formula; case; functional; remark; result
free-standing (100) slab of polar orthorhombic (Pca21) HfO2 with 6 cation layers; polar axis c, with 2 HF taken up on each face per 25 Å² cell; HSE06 on r2SCAN+rVV10 geometries; "not checked against measurements; the bare film is only metastable"; energy change from the bare film (per HF taken up, negative if favorable) -1.846 eV
free-standing (001) slab of polar orthorhombic (Pca21) Hf0.5Zr0.5O2 with 8 cation layers; polar axis c, Hf and Zr in alternate planes, with 1 × (OH⁻ added on the positive face and H⁺ added on the negative face) per 26 Å² cell; PBEsol on r2SCAN+rVV10 geometries; "not checked against measurements; rough, as the bare film leaves this phase"; energy change from the bare film (per pair of charges put on the faces, taking up H2O, negative if favorable) -0.649 eV
t-ZrO2 (001) slab in vacuum (P42/nmc, 6 cation layers); indexed on a 3.6 × 3.6 × 5.2 Å cell, with 2 × (O replaced by 2 F) on each face per 26 Å² cell; LDA on r2SCAN+rVV10 geometries; "not checked against measurements; the bare film is only metastable; it may have no barrier to the lower form; only metastable"; energy change from the bare film (per O replaced by 2 F, taking up HF and giving off H2O, negative if favorable) -2.165 eV
unsupported w-AlN(0001) film (P6_3mc, 6 cation layers); 2×2 cell, with 1 × (OH⁻ added on the positive face and H⁺ added on the negative face) per 33 Å² cell; LDA on r2SCAN+rVV10 geometries; "not checked against measurements; unsure, as the film's gap is nearly or fully closed in r2SCAN+rVV10; includes the effect of the field from its faces' net charge; the bare film is only metastable; it may have no barrier to the lower form; only metastable"; energy change from the bare film (per pair of charges put on the faces, taking up H2O, negative if favorable) -6.320 eV
isolated Al2O3(001) slab of 6 cation layers built from the θ phase (C2/m); indexed on a 11.8 × 2.9 × 5.6 Å cell, 2×1 cell, with 1 H2O taken up on each face per 34 Å² cell; LDA on r2SCAN+rVV10 geometries; the same calculation in r2SCAN+rVV10 missed its lab check; energy change from the bare film (per H2O taken up, negative if favorable) -3.198 eV